First-principles data

| Crystal | Symmetry | Method | E_form [eV atom⁻¹] |
|---|---|---|---|
| EuMgPtSn | F-43m | PBE | -0.56 |
| ZnNi2WO6 | R3 | r2SCAN+U | -1.70 |
| Au3PSe | R3m | rev-vdW-DF2 | -0.06 |
| lithium selenogallate | Pna21 | r2SCAN+rVV10 | -1.04 |
| YHfO2N | Pna21 | r²SCAN | -3.12 |
| NbO2I | Pnma | PBE | -2.00 |
| YCuAs2 | P4/nmm | r²SCAN | -0.93 |
| LiCuTiBr6 | P1 | r2SCAN+rVV10 | -1.20 |